Within r2SCAN+rVV10, amorphous C51H49 (density 1.513 g/cm³) (remark: a learned potential made the glass) is found to have a pressure of 4.0 GPa. amorphous 69.3SiO2–19.6Y2O3–11.1La2O3 (mol%) was studied in r2SCAN+rVV10 (remark: a learned potential made the glass), where its Cahill-Pohl minimum thermal conductivity at 300 K equals 0.93 W/(m K), its Cahill-Pohl minimum thermal conductivity at high temperature equals 1.0 W/(m K), its longitudinal speed of sound equals 5.25 km/s and its transverse speed of sound equals 2.76 km/s. Within r2SCAN with HSE06's shift, amorphous Si0.88Zr0.12O0.317N1.122 (remark: a learned potential made the glass) is found to have a calculated Tauc gap of 3.498 eV and a refractive index at 633 nm of 2.073. Within r2SCAN+rVV10, amorphous H25.97N37.66Si36.36 (density 2.3 g/cm³) (remark: a learned potential made the glass; this method failed its lab check; its conductivities tend to be low) is found to have a Allen-Feldman thermal conductivity (100 K) of 0.342 W/(m K), a Allen-Feldman thermal conductivity (150 K) of 0.520 W/(m K), a Allen-Feldman thermal conductivity (200 K) of 0.655 W/(m K), a Allen-Feldman thermal conductivity (250 K) of 0.759 W/(m K), a Allen-Feldman thermal conductivity (400 K) of 0.953 W/(m K) and a Allen-Feldman thermal conductivity (500 K) of 1.02 W/(m K). Within r2SCAN+rVV10, amorphous Zr81Ta19 oxide (remark: a learned potential made the glass; this method failed its lab check; its conductivities tend to be low) is found to have a Allen-Feldman thermal conductivity (100 K) of 0.470 W/(m K), a Allen-Feldman thermal conductivity (150 K) of 0.672 W/(m K), a Allen-Feldman thermal conductivity (200 K) of 0.817 W/(m K), a Allen-Feldman thermal conductivity (250 K) of 0.920 W/(m K), a Allen-Feldman thermal conductivity (400 K) of 1.08 W/(m K) and a Allen-Feldman thermal conductivity (500 K) of 1.13 W/(m K). Within r2SCAN+rVV10, amorphous 62.6SiO2–25.7SrO–8.4Al2O3–3.4B2O3 (mol%) (remark: a learned potential made the glass) is found to have a density of 2.922 g/cm³, a Young's modulus of 63.202 GPa, a mean coordination of the cations of 4.637, a mean bond length of 1.979 Å and a formation energy of -3.092 eV/atom. amorphous 88.3SiO2–11.7Al2O3 (mol%) was studied in r2SCAN+rVV10 (remark: a learned potential made the glass; this method failed its lab check; its conductivities tend to be low), where its Allen-Feldman thermal conductivity at 300 K equals 0.923 W/(m K) and its thermal diffusivity at 300 K equals 0.534 mm²/s. amorphous Nb48Hf26Y20Zr6 oxide was studied in r2SCAN+rVV10 (remark: a learned potential made the glass; this method failed its lab check; its conductivities tend to be low), where its Allen-Feldman thermal conductivity (600 K) equals 0.957 W/(m K).